Calculated properties

Task: estimate the GGA-PBEsol result for ZnHg4Se2Te3 in I-4m2.
Answer: Hill shear modulus 15.06 GPa, Young's modulus E in the Hill approximation 40.80 GPa, stiffness matrix element C11 72.59 GPa, stiffness matrix element C12 27.66 GPa, stiffness matrix element C13 40.82 GPa and stiffness matrix element C33 57.99 GPa

Task: estimate the GGA-PBEsol result for SrZn2P2 in No. 139.
Answer: Hill shear modulus 23.23 GPa, Young's modulus E in the Hill approximation 62.17 GPa, stiffness matrix element C11 155.1 GPa, stiffness matrix element C12 18.70 GPa, stiffness matrix element C13 32.43 GPa and stiffness matrix element C33 104.0 GPa

Q: What does PET-OMAD-S (machine-learned potential) give for MgInAlSe3S in P1?
A: The Hill shear modulus is 15.46 GPa, the Young's modulus E in the Hill approximation is 39.82 GPa, the highest zone-center phonon frequency of the computed cell is 411.6 cm^-1, the excess enthalpy over a mechanical mixture of I-4 MgInAlSe4 and I-4 MgInAlS4 is 2.317 meV per atom, the Voigt-Reuss-Hill Poisson ratio ν_VRH is 0.288 and the polycrystalline longitudinal sound velocity is 3.605 km s⁻¹.

Task: estimate the SevenNet-0 (machine-learned potential) result for BeAl2SiN4 in No. 121.
Answer: Hill shear modulus 114.2 GPa, Young's modulus E in the Hill approximation 287.4 GPa, stiffness matrix element C11 278.6 GPa, stiffness matrix element C12 152.1 GPa, stiffness matrix element C13 158.3 GPa and stiffness matrix element C33 294.6 GPa

Task: estimate the PET-OMAD-S (machine-learned potential) result for HgZn4S4Se in R3m.
Answer: Hill shear modulus 24.89 GPa, Young's modulus E in the Hill approximation 66.53 GPa, stiffness matrix element C11 102.0 GPa, stiffness matrix element C12 50.45 GPa, stiffness matrix element C13 43.64 GPa and stiffness matrix element C33 134.1 GPa

Task: estimate the LDA result for Mg2SiGeO6 in No. 12.
Answer: Hill shear modulus 109.4 GPa, Young's modulus E in the Hill approximation 277.9 GPa, highest zone-center phonon frequency of the computed cell 797.9 cm^-1, Voigt-Reuss-Hill Poisson ratio ν_VRH 0.270, polycrystalline longitudinal sound velocity 8.516 km s⁻¹ and transverse elastic wave velocity in the polycrystal 4.779 km s⁻¹

Task: estimate the GGA-PBEsol result for NaAlGeO4 in No. 82.
Answer: Hill shear modulus 27.16 GPa, Young's modulus E in the Hill approximation 69.04 GPa, stiffness matrix element C11 92.98 GPa, stiffness matrix element C12 26.94 GPa and stiffness matrix element C13 39.06 GPa

Task: estimate the MACE-MPA-0 (machine-learned potential) result for CoPdSn4 in P4/mmm.
Answer: Hill shear modulus 27.86 GPa, Young's modulus E in the Hill approximation 74.82 GPa, stiffness matrix element C11 114.1 GPa, stiffness matrix element C12 69.96 GPa, stiffness matrix element C13 53.69 GPa and stiffness matrix element C33 132.3 GPa

Task: estimate the PET-OMat-S (machine-learned potential) result for In3BPSb3 in No. 160.
Answer: Hill shear modulus 21.39 GPa, Young's modulus E in the Hill approximation 55.92 GPa, stiffness matrix element C11 72.37 GPa, stiffness matrix element C12 31.92 GPa, stiffness matrix element C13 32.60 GPa and stiffness matrix element C33 101.9 GPa

Q: What does PET-OMAD-S (machine-learned potential) give for Pt5AuIn2 in No. 139?
A: The Hill shear modulus is 58.22 GPa, the Young's modulus E in the Hill approximation is 159.0 GPa, the stiffness matrix element C11 is 277.8 GPa, the stiffness matrix element C12 is 135.6 GPa, the stiffness matrix element C13 is 173.0 GPa and the stiffness matrix element C33 is 251.3 GPa.

Task: estimate the PET-MAD-S 1.6 (machine-learned potential) result for TaMo2VSi4 in No. 25 (remark: doubtful: it relaxed to a cell whose proportions differ from the given one's by over 8%).
Answer: Hill shear modulus 72.16 GPa, Young's modulus E in the Hill approximation 191.5 GPa, Voigt-Reuss-Hill Poisson ratio ν_VRH 0.327, polycrystalline longitudinal sound velocity 6.025 km s⁻¹, transverse elastic wave velocity in the polycrystal 3.055 km s⁻¹ and θ_D from the mean sound velocity 419.1 K

Task: estimate the PET-OMAD-S (machine-learned potential) result for Ag3Cu in No. 25.
Answer: Hill shear modulus 36.68 GPa, Young's modulus E in the Hill approximation 100.1 GPa, Voigt-Reuss-Hill Poisson ratio ν_VRH 0.364, polycrystalline longitudinal sound velocity 4.061 km s⁻¹, transverse elastic wave velocity in the polycrystal 1.876 km s⁻¹ and θ_D from the mean sound velocity 252.8 K

Q: What does PET-MAD-S 1.6 (machine-learned potential) give for Ti6CN5 in P-31m?
A: The Hill shear modulus is 170.3 GPa, the Young's modulus E in the Hill approximation is 418.0 GPa, the stiffness matrix element C11 is 513.7 GPa, the stiffness matrix element C12 is 127.6 GPa, the stiffness matrix element C13 is 109.8 GPa and the stiffness matrix element C33 is 579.7 GPa.

Task: estimate the PET-OMAD-S (machine-learned potential) result for LaCu2Al3 in No. 191.
Answer: Hill shear modulus 56.11 GPa, Young's modulus E in the Hill approximation 138.7 GPa, stiffness matrix element C11 153.3 GPa, stiffness matrix element C12 46.31 GPa, stiffness matrix element C13 54.06 GPa and stiffness matrix element C33 174.8 GPa

Task: estimate the MACE-MPA-0 (machine-learned potential) result for Cs6B2AsP3 in No. 1.
Answer: Hill shear modulus 5.85 GPa, Young's modulus E in the Hill approximation 15.13 GPa, Voigt-Reuss-Hill Poisson ratio ν_VRH 0.293, polycrystalline longitudinal sound velocity 2.372 km s⁻¹, transverse elastic wave velocity in the polycrystal 1.283 km s⁻¹ and θ_D from the mean sound velocity 126.3 K

Q: What does PET-OMat-S (machine-learned potential) give for NiCo4Pd in No. 10?
A: The Hill shear modulus is 88.79 GPa, the Young's modulus E in the Hill approximation is 229.7 GPa, the Voigt-Reuss-Hill Poisson ratio ν_VRH is 0.294, the polycrystalline longitudinal sound velocity is 5.659 km s⁻¹, the transverse elastic wave velocity in the polycrystal is 3.058 km s⁻¹ and the θ_D from the mean sound velocity is 447.8 K.